Q: What does rev-vdW-DF2 give for a parallel-oriented bilayer of GaSe-type InTe sliding with AbbA BccB as the initial and AbbA CaaC as the final stacking (sites lettered from the bottom, anions in capitals) (remark: not checked against measurements; sensitive to the choice of valence shells)?
A: The formation energy of a shear domain wall within the FK model is 0.660 eV/nm, the EDW (tensile wall, FK model) is 1.082 eV/nm and the tensile domain-wall width w from the Frenkel-Kontorova (FK) model is 5.24 nm.

Q: What does DFT (r2SCAN) give for cubic Rh-Al compound RhAl (space group Pm-3m, no. 221) (in shear on (110) along [001], other stresses relaxed)?
A: The d(Rh–Al) of the most stretched bond at shear strain γ = 17.5% is 2.861 Å.

Task: estimate the r2SCAN+rVV10 result for a single Mn adatom at a close-packed step of Ta(110) (remark: this method missed its lab check on barriers; functionals disagree on its spin; the slab's magnetism may be an artefact).
Answer: activation energy for adatom hopping on the upper terrace 0.287 eV, energy barrier for hops parallel to the step, at its lower edge 0.295 eV, step-descent barrier by hopping, from the upper step edge 0.864 eV, Ehrlich–Schwöbel barrier via hopping (saddle-point energy at the step minus that on the terrace) 0.645 eV, Ea for step descent by exchange (initial state at the upper step edge) 0.821 eV and ES barrier for descent by exchange, E_saddle(step) − E_saddle(terrace) 0.602 eV

Task: estimate the r2SCAN+rVV10//rev-vdW-DF2 result for Al(CH3)2Cl(ads) → Al(CH3)2(ads) + Cl(ads) on Al-terminated RuAl(100), CH3-precovered at 6.5 nm⁻² (1.07 nm² cell) (remark: the same calculation in rev-vdW-DF2 missed its lab check on clean surfaces' barriers; the saddle has no imaginary mode on a rigid slab; the layer rearranges into a higher form than its reference, and a lower one may exist; it binds differently on the clean surface).
Answer: ΔΔE_TS (covered − clean, each vs. gas phase) 1.63 eV

Q: What does r2SCAN on r2SCAN+rVV10 geometries give for an F atom (bonded to C, and to Hf of the surface) of intact adsorbed hexafluorobutadiene on surface-fluorinated (-111)-oriented monoclinic HfO2 (fluorine areal density 18.3 nm⁻²) (coverage 0.76 per nm²) (remark: the surface is metastable, as it has a lower form)?
A: The ground-state Bader charge of F is -0.67 e, the F Bader charge (core-hole state, incl. hole charge) is 0.03 e and the ΔN_Bader of the adsorbate (core-hole state minus ground state, overestimates charge transfer) is 0.06.

Q: What does DFT (r2SCAN) give for the O–Si complex (O_i–Si_C) in 4H-SiC (on the quasi-cubic site of C, net spin 1 μB at charge +1 and 0 μB at charge 0) (remark: one charge is never the lowest (negative U); the carrier changes its orbital on the way; such barriers missed their lab check, and real ones can be far lower)?
A: The ΔEb for electron capture, q = +1 (classical, from potential energy curves along the configuration coordinate) is 0.43 eV, the activation barrier for capture of an electron at charge +1, Marcus model is 0.47 eV and the Marcus barrier height for hole trapping at the defect with charge 0 is 0.00 eV.

Task: estimate the hybrid DFT (HSE06) result for Cl_O in amorphous In-Zn oxide (In:Zn = 1:3) (remark: a learned potential made the glass; not checked against measurements; some of the neutral vacancies are shallow in r2SCAN, and may ionise in a larger cell).
Answer: standard deviation over sites of the Fermi level, counted upwards from the conduction band minimum, at which the ion takes two electrons and parts into a neutral O vacancy and a distant ion (charge +1) 0.29 eV

Task: estimate the rev-vdW-DF2 result for the band of the O-H stretch of weakly hydrogen-bonded OH bonded to Si (one mode per cell) at the reacting site after the step O-MoCl4* + H2S → O-MoCl3(SH)* + HCl (earlier: MoCl5 binds at O-H and loses Cl as HCl) on α-cristobalite SiO2(101) slab bearing 4.9 single silanols (≡Si-OH) per square nanometer of surface (1.6 nm² cell) (remark: not checked against measurements; the product may have lower forms).
Answer: IIR per cell (E ⊥ surface) 20 km/mol

Q: What does HSE06 on r2SCAN geometries give for an O atom (bonded to 1 In and 2 Ga; 3.30 Å from the defect) at an O vacancy (charge 0; the missing O was bonded to 1 In and 2 Ga; nearest metals Ga at 1.6 Å, Ga at 1.6 Å, In at 2.9 Å, Ga at 3.1 Å and Zn at 3.1 Å) in amorphous InGaZnO_x (In/Ga/Zn molar ratio 1/2/1) (remark: such values missed their lab check; a learned potential made the glass)?
A: The ¹⁷O QCC (C_Q) is 6.25 MHz.

Q: What does DFT (r2SCAN) give for an O atom (bonded to 3 Ga; 2.87 Å from the defect) at an O vacancy holding two H (charge 0; as two H on metals; the missing O was bonded to 2 Ga and 1 Zn; nearest metals Ga at 2.0 Å, Zn at 2.0 Å, Ga at 2.3 Å, Ga at 3.2 Å and Ga at 3.2 Å) in amorphous Ga-Zn-O with Ga:Zn = 2:1 (remark: not checked against measurements; a learned potential made the glass; with the core hole its sign may differ)?
A: The O 1s binding energy shift without final-state effects, relative to the O average in the defect-free film is 0.90 eV and the ΔEB(O 1s, initial state) with respect to the same site in the defect-free cell is 0.48 eV.

Task: estimate the hybrid DFT (HSE06) result for the S–Mg complex (S_C–Mg_C) in cubic C (space group Fd-3m, no. 227) (charge -1, spin 1/2, about Cs symmetry, nucleus: Mg with 9 C at 1.80 to 2.34 Å and 1 S at 2.12 Å, part of the defect, 2.12 Å from the atom with the most spin) (remark: this charge is never the stable one; probably depends on the cell's size; the isotropic part lacks core polarization).
Answer: ²⁵Mg A-tensor eigenvalue closest to zero 0.14 MHz, ²⁵Mg principal hyperfine coupling constant of intermediate magnitude 0.38 MHz and ²⁵Mg principal hyperfine coupling constant of largest magnitude 0.56 MHz

Q: What does ωB97X-D3(BJ) give for the bimolecular gas-phase exchange RuHCl(CO)3 + SiH4 → RuH2(CO)3 + SiH3Cl?
A: The activation entropy ΔS‡ at 298 K and 1 bar for the singlet pathway from isolated reactants is -156.8 J/(mol K) and the ZPE correction to the singlet barrier height measured from the isolated reactants is 7.6 kJ/mol.

Task: estimate the ωB97M-V//ωB97X-D3(BJ) result for gaseous La(vinyl)3 (name: trivinyllanthanum) (remark: not checked against measurements).
Answer: vertical ionization potential 8.45 eV, IP_ad (cation rearranges during geometry optimization) 4.70 eV, VEA 0.17 eV, adiabatic electron affinity (AEA) 0.31 eV and negative-ion vertical detachment energy 0.45 eV

Task: estimate the HISS result for a N3≡Ga• dangling bond near the SiO2/Al0.25Ga0.75N polar-face interfaces (0.6 Å into the Al0.25Ga0.75N from interface 1, the metal face, (0001), of Al0.25Ga0.75N against SiO2, total charge 0, reaction: among the atoms of Ga• + H2S, a step that breaks Ga-O and S-H and forms Al-S, Ga-O and O-H) (remark: one path at one site in one model; not checked against measurements).
Answer: energy of reaction (final minus initial state) -0.08 eV

Task: estimate the hybrid DFT (HSE06) result for the vacancy–O complex (V_Al–O_As) in zinc-blende AlAs (in its lowest form at each charge) (remark: the spin is unsure; not checked against measurements).
Answer: P_min (q = 0), lowest principal value of the elastic dipole tensor Pij (P > 0 for expansion) -20.5 eV, second-largest principal component of the elastic dipole tensor for charge state 0 (positive if the defect expands the lattice) -20.5 eV and highest principal component of the elastic dipole tensor, P_max (charge state 0, positive for expansion of the host) -3.1 eV

Q: What does DFT (r2SCAN) give for the N–Ga complex (N_O–Ga_Hf) in HfZrO4 (hafnium zirconium oxide) (space group Pc, no. 7) (polar orthorhombic phase, Hf and Zr in alternate (001) planes, charge +1, at a 3-fold site of O, C1 symmetry, local vibrational mode: the only one, mainly a stretch of O-N)?
A: The fraction of the mode's kinetic energy localized on the defect's N atom is 0.50 and the normalized kinetic energy distribution (KED) weight in the mode for a neighboring O atom 1.39 Å away from the defect's N is 0.49.

Q: What does r2SCAN ΔSCF give for a Ti atom (bonded to 3 N at 2.07 to 2.13 Å and 2 O at 2.13 to 2.20 Å; 2.1 Å from the defect's centre; in the electrode's outer plane that the polarization points towards) at an O vacancy (1.5 Å outside the electrode's outer plane that the polarization points towards) in a stack of orthorhombic-phase Hf0.5Zr0.5O2 with TiN(111) top and bottom electrodes and 5.6 O atoms added per nm² (remark: atoms' shifts narrowly missed their lab check; one small model of the interface; the oxide has a head-to-head domain wall; includes a wider rearrangement of the stack; atoms move off their sites)?
A: The XPS binding-energy shift of Ti 2p from the same atom's defect-free value is -0.28 eV.

Q: What does LAK on r2SCAN geometries give for an O atom (bonded to 1 In and 3 Ga; 2.78 Å from the defect) at an O vacancy with one H 2.7 Å away (charge -1; as H on metal; the missing O was bonded to 1 Ga and 2 Zn; the metals nearest to the vacant site are Ga at 1.4 Å, Zn at 1.8 Å, Ga at 2.9 Å, Zn at 3.4 Å and Ga at 3.7 Å) in low-density amorphous InGaZnO4 (5.53 g/cm³) (remark: such values missed their lab check; a learned potential made the glass; metals trap two of the electrons, and in HSE06 such forms are almost never as stable as charge +1)?
A: The ¹⁷O QCC (C_Q) is 2.35 MHz.

Task: estimate the DFT (r2SCAN) result for an O-for-P substitution in zinc-blende GaP (charge +1, C3v symmetry, atom: the defect's O, with 3 Ga as neighbours).
Answer: single-atom spring constant k_max along the stiffest direction with all other atoms clamped 8.97 eV/Å², on-site force constant along the intermediate principal axis (all other atoms fixed) 8.91 eV/Å² and on-site force constant along the softest direction (all other atoms fixed) 3.92 eV/Å²

Task: estimate the DFT (r2SCAN) result for the Pt–N complex (Pt_Si–N_Si) in c-Si (net spin 0 μB at charge +1 and 1 μB at charge 0) (remark: one charge is never the lowest (negative U); such barriers missed their lab check, and real ones can be far lower).
Answer: Marcus barrier height for hole trapping at the defect with charge 0 0.19 eV

Task: estimate the rev-vdW-DF2 result for AlI on the Al-terminated (10-11) surface of Ni2Al3 (remark: this method missed its lab check on binding energies).
Answer: ΔG_ads (harmonic approximation, 200 °C, 10 Pa) -1.09 eV, ΔG_ads (harmonic approximation, 300 °C, 10 Pa) -0.84 eV and ΔG_ads (harmonic approximation, 400 °C, 10 Pa) -0.60 eV

Q: What does r2SCAN+rVV10 with PBEsol's Born charges and ε∞ give for rutile TiO2 with 2 Sc for Ti and 1 W for Ti in 16 formula units (lowest arrangement found, stress-free, space group Cm, the ideal rutile cell's axes a ≤ b, single domain at 0 K and fixed strain) (remark: this method missed its lab check; the rutile cell can't hold a distortion that may lower it; functionals disagree on how polar it is; the cell is polar, so this may be a frozen ferroelectric's response; undoped rutile TiO2 comes out much too soft)?
A: The b-axis large-signal dielectric constant κ for a ±1 MV/cm field swing is 171, the field-induced polarization at 1 MV/cm along the b axis, for the stiffer field polarity is 14.40 μC/cm², the stored energy density at 1 MV/cm along the b axis for the stiffer field polarity is 5.67 J/cm³, the P_ind along b at 1 MV/cm (softer field polarity) is 15.64 μC/cm² and the energy storage density at 1 MV/cm along b, in the softer direction is 6.17 J/cm³.

Q: What does optB88-vdW//rev-vdW-DF2 give for Ni(CH3N(CH3)CH2CHN(CH3)CH3)Cl2* → NiCl2* + CH3N(CH3)CH2CHN(CH3)CH3* on the Al-terminated NiAl(100) surface (remark: the same calculation in rev-vdW-DF2 missed its lab check; the saddle has no imaginary mode on a rigid slab; an earlier saddle may be higher)?
A: The ETS − EIS, with the adsorbed reactant as initial state is 0.24 eV.

Task: estimate the harmonic transition-state theory on r2SCAN+rVV10//rev-vdW-DF2 result for Si2H6* → SiH3SiH2* + H* on O-precovered, Si-terminated Mo3Si(110) (17.0 O/nm²) (1.35 nm² cell) (remark: the same calculation in rev-vdW-DF2 missed its lab check on clean surfaces' barriers; the layer has a lower arrangement that the search missed; the barrier may be too high, as the path starts above the reactants' lowest state; the surface itself rearranges; counts from the reactant's rearranged layer; the top may be too high, as its layer is in a higher form than the reactant's; the search may have missed a lower arrangement of the layer; may include a further rebuilding of the surface).
Answer: log10(sr) at 300 °C, with sr the reactive sticking coefficient without blocking by the layer -39.2